DFT results

At the PBEsol level, GeSi5 (C222) ((001) biaxial strain, ε = +1.5%) shows a calculated lowest direct bandgap of 0.326 eV. According to LDA, InLiO2 (P63/mmc) has an enthalpy of formation of -1.87 eV per atom. According to r2SCAN, intermetallic HgPd2Ag (Fm-3m) has an enthalpy of formation of -0.19 eV per atom. According to LDA, ordered RbZn0.5Hg0.5F3 (Fm-3m) has a V/N of 15.3 A^3/atom. According to vdW-DF3-opt2, C5H4N2Se2 (P21/m) ((010) biaxial strain, ε = +1%) has a V/N of 11.8 A^3/atom. According to HSEsol, potassium manganese iodide (K2MnI6) (Fm-3m) has a calculated VBM–CBM gap of 0.00 eV. According to r²SCAN+D3(BJ), MoNbS4 (Pmmn) (on the lattice of MoReS4) has a nearest-neighbor distance averaged over all atoms of 2.402 angstrom and a ⟨dNN⟩ (Nb site, 6-fold coordination) of 2.429 angstrom. According to DD-RSH-CAM, C4H12I4N2 (P-1) has a calculated VBM–CBM gap of 3.46 eV. At the HSE06+D3 level, GeCl3 (R-3) (under an applied pressure of 2 GPa) shows a lattice parameter along the a axis of 6.057 angstrom, a cell length c of 20.41 angstrom, a mass density of 2.750 g cm⁻³, a nearest-neighbor distance averaged over all atoms of 2.114 angstrom, a shortest Ge–neighbor distance in the first coordination shell of 2.114 angstrom and a distance from Ge to its farthest first-shell neighbor of 2.114 angstrom. According to PET-MAD-S 1.6 (machine-learned potential), ordered Ba0.5Sr0.5Al2Se2Te2 (C222) has a VRH shear modulus G of 12.37 GPa, a polycrystalline Young's modulus (Hill) of 32.18 GPa, a VRH Poisson's ratio of 0.301, a longitudinal acoustic velocity (polycrystalline average) of 3.169 km s⁻¹, a S-wave velocity of the polycrystalline material of 1.690 km s⁻¹ and a ΘD (elastic) of 177.5 K. According to r2SCAN, CdZnS2 (P-4m2) (-1.6% biaxial strain in the (110) plane) has a calculated VBM–CBM gap of 1.98 eV. According to HSE06, Si2GeC3 (Cm) (ordered, space group Cm, 50% unlike pairs) has a calculated VBM–CBM gap of 2.95 eV. According to r2SCAN, intermetallic Ir4CuPt3 (Fmm2) has a N(E) within ~0.2 eV of EF of 1.215 states/eV per atom. According to PBEsol, strontium zirconium selenide (Pnma) (+1% [001] uniaxial strain, lateral dimensions fixed) (remark: doubtful: the gap is so narrow that the bands may be inverted) has an electron effective mass m* of 0.45 m_e. At the HSE06+D3(BJ) level, KAs4N3O6 (P6/mmm) (remark: doubtful: it includes the strain energy of another functional's geometry) shows an enthalpy of formation of -0.95 eV per atom. At the HSE06 level, intermetallic MnIrCoAl (P4/nmm) (uniaxially strained by +1.6% along [001]) shows a N(E) within ~0.2 eV of EF of 0.413 states/eV per atom, a spin polarization near EF of -25.81 % and a maximum site-projected spin moment of 3.808 Bohr magnetons. At the r²SCAN+D4 level, C2H6Zn (P21/c) (under an applied pressure of 2 GPa) shows an electron effective mass m* of 0.94 m_e. According to PET-OMat-S (machine-learned potential), ordered Hf0.5Ti0.5TaSi4 (P2) ([001]–[010] shear strain: +4.5%) has a strain energy per atom of 8.615 meV atom⁻¹ and a stress in shear of 4.114 GPa. At the HSE12s level, Sc2CoRh3Sn2 (Fmmm) (-1.5% uniaxial strain along [100]) shows a calculated VBM–CBM gap of 0.00 eV. According to HSE06, intermetallic YbPd2Pt (P4/mmm) ((001) biaxial strain, ε = +0.8%) has a calculated VBM–CBM gap of 0.00 eV. According to SG4, intermetallic NbRu2RhAl2 (P4mm) has a V/N of 14.0 A^3/atom. According to LDA, yttrium titanium nitride (Y3TiN) (Pm-3m) (remark: doubtful: it includes the strain energy of another functional's geometry) has an enthalpy of formation of -0.59 eV per atom. According to r2SCAN, Mn6BGe2 (P-62m) (uniaxially strained by +1% along [11-20]) has a lattice parameter along the a axis of 6.485 angstrom, a cell length c of 3.161 angstrom, a mass density of 6.968 g cm⁻³, a nearest-neighbor distance averaged over all atoms of 2.384 angstrom, a shortest B–neighbor distance in the first coordination shell of 2.196 angstrom and a distance from B to its farthest first-shell neighbor of 2.197 angstrom. According to r2SCAN, YGaH4F2 (I4/mmm) has a V/N of 15.1 A^3/atom.